Calculated properties

At the PBE0-D3(BJ)//ωB97X-D3(BJ) level, the gas-phase insertion Pt(MeCp)(CH3)3 + SiHCl → Pt(SiHClCH3)(MeCp)(CH3)2 (remark: the same calculation in ωB97M-V missed its lab check on activation energies) shows a singlet TS enthalpy relative to isolated reactants (T = 298 K) of -13.1 kJ mol⁻¹.

According to r2SCAN-D4//ωB97X-D3(BJ), gas-phase CH4 activation by Pt(PF3)3 through oxidative addition to yield PtH(CH3)(PF3)3 (remark: the same calculation in ωB97M-V missed its lab check on activation energies) has a singlet TS enthalpy relative to isolated reactants (T = 298 K) of 118.8 kJ mol⁻¹.

At the r2SCAN-D4//ωB97X-D3(BJ) level, the gas-phase addition MoO2Cl2 + SiH3N(CH3)2 → MoO(N(CH3)2)(SiH3O)Cl2 (remark: not checked against measurements) shows a singlet TS enthalpy relative to isolated reactants (T = 298 K) of 3.3 kJ mol⁻¹.

At the r2SCAN-D4//ωB97X-D3(BJ) level, gas-phase ligand exchange between RhCl3 and SiH2I2 to form RhCl2I and SiH2ClI (remark: not checked against measurements; a ground state's spin is unsure; a lower saddle may exist) shows a ΔH‡(298 K) relative to separated reactants on the triplet surface of -65.5 kJ mol⁻¹.

According to ωB97M-V//ωB97X-D3(BJ), the gas-phase protolysis Pt(CH3O)(MeCp)(CH3)2 + CH3OH → Pt(CH3O)2(MeCp)(CH3) + CH4 (remark: this method missed its lab check on activation energies; part of the path wasn't followed, so the barrier may be higher) has a singlet TS enthalpy relative to isolated reactants (T = 298 K) of 164.5 kJ mol⁻¹.

At the PBE0-D3(BJ)//ωB97X-D3(BJ) level, gas-phase ligand exchange between Ti(C2H5)Cl3 and Zn(C2H5)2 to form Ti(C2H5)2Cl2 and Zn(C2H5)Cl (remark: not checked against measurements; the saddle lies below the separated products; a lower saddle may exist) shows a singlet TS enthalpy relative to isolated reactants (T = 298 K) of -3.7 kJ mol⁻¹.

At the CCSD(T)//ωB97X-D3(BJ) level, the gas-phase abstraction RhH(CO)4 + Cl → Rh(CO)4 + HCl (remark: the same calculation in ωB97M-V missed its lab check on activation energies; its basis overbinds saddles with such heavy atoms, so the barrier is probably too low) shows an enthalpy of activation at 298 K (doublet pathway, from separated reactants) of -56.4 kJ mol⁻¹.

At the PBE0-D3(BJ)//ωB97X-D3(BJ) level, the gas-phase protolysis WH2Cp2 + CH3CH2OH → WH(CH3CH2O)Cp2 + H2 (remark: the same calculation in ωB97M-V missed its lab check on activation energies) shows a singlet TS enthalpy relative to isolated reactants (T = 298 K) of 219.2 kJ mol⁻¹.